Computed values

Formula	Symmetry	Method	Result	measured
TlAsSe3	P21	r2SCAN+rVV10	mass density 5.91 g/cc; decomposition energy (negative if stable) 25 meV atom⁻¹; atomization energy per atom 2.91 eV per atom	-
β-mercuric sulfide	-	r²SCAN	mass density 7.42 g/cc; atomization energy per atom 1.90 eV per atom; density of states at the Fermi energy 0.004 per eV per atom	density 7730 kg/m³, or 7.73 g/cm³ (β, 298 K), cohesive energy 95 kcal/mol, or 2.06 eV per atom (four-coordinate structure)
tetragonal bismuthyl chloride	-	r2SCAN+rVV10	mass density 7.75 g/cc; decomposition energy (negative if stable) -119 meV atom⁻¹; atomization energy per atom 3.71 eV per atom	density 7.72 g/cm³ (tetragonal, 298 K)
Cs2Zn3Te4	Ibam	r²SCAN	mass density 5.10 g/cc; decomposition energy (negative if stable) -15 meV atom⁻¹; atomization energy per atom 2.52 eV per atom	-